{"formula": "4H-carborundum", "sg": "P63mc", "case": "N(C) defect, 4H, hexagonal carbon site, +1 charge state, electron-phonon scattering neglected, isotropic average", "xc": "PBEsol (partly with r2SCAN force constants) + T-matrix and Boltzmann transport", "remark": "the same calculation in r2SCAN missed its lab check on dopants that give free carriers; the defect's scattering is probably a little low", "defect concentration giving Δκ_L/κ_L,0 = −10% at 300 K [per cm³]": 3.7e+20}
{"formula": "α-cristobalite SiO2(101) with 4.9 Si-H per nm²", "case": "etch step (*O)3SiH + HF(g) + HF(g) → (*O)2SiHF + *OH + HF(g) (HF breaking the Si-O back bond, with a second HF as the proton's relay), 1.63 nm² cell", "xc": "HSE06-D3(BJ)//r2SCAN+rVV10 with a ωB97M-V cluster correction", "remark": "r2SCAN+rVV10 missed its lab check on barriers", "intrinsic activation barrier (referenced to the adsorbed reactants) [eV]": 0.95, "transition-state energy minus the sum of the isolated reactant energies [eV]": 0.32, "E(TS) − E(adsorbed products) [eV]": 0.56, "overall E_a (max. rise from any state to a later one, incl. desorption) [eV]": 0.95}
{"formula": "elemental silicon (Si)", "case": "(B(Si) + Al(Si)) complex, lowest-energy configuration for each charge state", "xc": "HSE06", "remark": "the pair may not be bound", "change in defect formation energy at -1.5% volumetric strain under hydrostatic deformation, charge state -2, Fermi level at the VBM [meV]": -123, "change in defect formation energy at +1.5% volumetric strain under hydrostatic deformation, charge state -2, Fermi level at the VBM [meV]": 114, "E_f(ε) − E_f(0) for charge state q = -2 with E_F at the VBM, biaxial strain ε = -2% in the (001) plane, most favorable orientation [meV]": -405, "E_f(ε) − E_f(0) for charge state q = -2 with E_F at the VBM, biaxial strain ε = +2% in the (001) plane, most favorable orientation [meV]": -152, "E_form(ε = -1%) − E_form(ε = 0), uniaxial σ ∥ [110], q = -2, E_F = E_V, lowest-energy orientation [meV]": -199, "E_form(ε = +1%) − E_form(ε = 0), uniaxial σ ∥ [110], q = -2, E_F = E_V, lowest-energy orientation [meV]": -37}
{"formula": "the aqueous half-reaction [AuCl2(H2O)2]⁺ + 2 e⁻ ⇌ [AuCl2]⁻ + 2 H2O", "xc": "LC-ωPBE-D3(BJ)/SMD//B3LYP-D4 with no outer waters and a literature proton hydration energy", "remark": "the same calculation in ωB97M-V/SMD missed its lab check; the method's mean absolute error on like measurements is 0.44 V", "standard electrode potential vs SHE [V]": 1.64}
{"formula": "a-InGaZnO4 (low density, 5.53 g/cc)", "case": "O atom (bonded to 1 In, 1 Ga and 1 Zn; 2.79 Å from the defect) at an O vacancy holding one H (charge +1; as H on metal; the missing O was bonded to 3 In and 1 Ga; nearest metals Ga at 1.9 Å, In at 2.2 Å, In at 2.4 Å, In at 2.6 Å and Zn at 3.3 Å)", "xc": "LAK on r2SCAN geometries", "remark": "such values missed their lab check; a learned potential made the glass; includes a lasting rearrangement of the glass; the sign means little, as η is near 1", "¹⁷O NMR quadrupolar coupling parameter C_Q [MHz]": -4.62}
{"formula": "interstitial Mg in low-density vitreous SiO2", "case": "Fermi level at the middle of the band gap", "xc": "DD-PBE0 on r2SCAN geometries", "remark": "not checked against measurements; the glass is a bond-switching model", "ground-state charge state [e]": 2}
{"formula": "V_N near the Si4O5N2/Si(001) interface", "case": "1.9 Å into a-Si4O5N2 from interface 2, 3 Si neighbors (E_F = E_VBM of Si, μ set by N2 molecules)", "xc": "HSE06", "remark": "one site in one model; a lower state of another sort isn't counted; not checked against measurements", "defect formation energy in charge state 0 [eV]": 4.71}
{"formula": "gas-phase reaction HfCl4 + H2O → HfCl3(OH) + HCl", "xc": "transition-state theory on PBE0-D3(BJ)", "remark": "not checked against measurements; the saddle lies below the separated products; the barrier from the reactants' complex may be much higher", "log10(k_obs/s⁻¹) under pseudo-first-order conditions, 100 Pa co-reactant, 200 °C": 1.8, "log10(k_obs/s⁻¹) under pseudo-first-order conditions, 100 Pa co-reactant, 300 °C": 2.1, "log10(k_obs/s⁻¹) under pseudo-first-order conditions, 100 Pa co-reactant, 400 °C": 2.4}
{"formula": "W atom inserted into amorphous Ta4N5", "case": "largest interstitial voids as initial sites, relaxed, arithmetic mean over sites", "xc": "r2SCAN", "remark": "a learned potential made the glass", "Bader charge of W at its equilibrium site [e]": 1.10, "Bader atomic volume of W in the relaxed resting position [Å^3]": 14.8, "atomic magnetic moment of W at a local energy minimum [Bohr magnetons]": 0.0, "shortest interatomic distance from W after relaxation [Å]": 2.06}
{"formula": "the gas-phase dissociative electron attachment e⁻ + P(O)H → PH⁻ + O", "xc": "B2GP-PLYP-D3(BJ)//ωB97X-D3(BJ)", "remark": "not checked against measurements", "thermochemical threshold at 0 K [eV]": 4.83}
{"formula": "monoclinic hafnium dioxide", "sg": "P21/c", "case": "Ta(Hf) defect, charge -1, spin 1, about C1 symmetry, nucleus: Hf with 7 O at 2.06 to 2.24 Å, 4.04 Å from the atom with the most spin", "xc": "PBEsol on HSE06 geometries", "remark": "hardly checked against measurements for such a metal; the isotropic part lacks core polarization", "¹⁷⁷Hf isotropic hyperfine parameter a_iso [MHz]": 4.39, "axial hyperfine constant b of hafnium-177 with A∥ = a + 2b [MHz]": 0.37}
{"formula": "Al(N(CH3)2)2(EtCp) adsorbed on Al/Ni-terminated NiAl(110)", "xc": "rev-vdW-DF2", "shortest adsorbate-to-substrate Al–Ni bond distance [Å]": 2.40, "shortest bond between an Al atom of the adsorbate and an Al atom of the surface [Å]": 2.83, "shortest adsorbate-to-substrate N–Al bond distance [Å]": 2.06, "d_max(C-C) within the adsorbate [Å]": 1.52, "adsorbate Al–C bond length [Å]": 2.06, "adsorbate Al–N bond length [Å]": 1.99}
{"formula": "thermal ALD of Mo on Mo(110) using Mo(acac)3 and H2O2", "case": "doses: 10 Pa for 2 s then 100 Pa for 10 s, with 5 s purges, acac: acetylacetonate", "xc": "a mean-field microkinetic model on RPBE//rev-vdW-DF2 (worse than guessing on published processes)", "remark": "this model missed its lab check; the precursor already loosens a ligand as it lands; the model has no sink for the precursor's carbon, so any that stays limits growth; no sign that the precursor is stable; saturation is unsure, as dense layers rebuild the surface", "upper temperature limit of the ALD window (scanned from 50 to 400 °C) [°C]": 400}
{"formula": "amorphous GeS2", "case": "reaction Ge-S + H2O → Ge-OH + H-S of one molecule with one Ge-S bond, at one 2.26 Å bond picked as typical, with the attacked Ge bonded to 4 S, and the leaving S to 2 Ge at an angle of 82° to the bond", "xc": "r2SCAN+rVV10", "remark": "a learned potential made the glass", "calculated E_g(Γ) before the molecule arrives [eV]": 1.96, "calculated Γ-point electronic gap of the cell in the initial state (molecule in place, not yet reacted) [eV]": 1.95, "calculated transition-state band gap at Γ [eV]": 1.98, "calculated Γ-point electronic gap of the cell in the reaction's final state [eV]": 1.95}
{"formula": "monoclinic (P21/c) HfO2 with Sr on 3.12% of the cation sites and compensating vacancies on 1.56% of the O sites", "case": "stress-free, one quasi-random Hf31SrO63 cell", "xc": "HSE06", "remark": "not checked against measurements", "shortest edge length of the pseudo-cubic unit cell [Å]": 5.139, "middle pseudocubic lattice parameter [Å]": 5.190, "longest cell edge in the pseudocubic setting [Å]": 5.314}
{"formula": "the gas-phase dissociative electron attachment e⁻ + InMe(OiPr) → InMe⁻ + OiPr", "xc": "ωB97M-V//ωB97X-D3(BJ)", "remark": "not checked against measurements", "thermochemical threshold at 0 K [eV]": 1.79}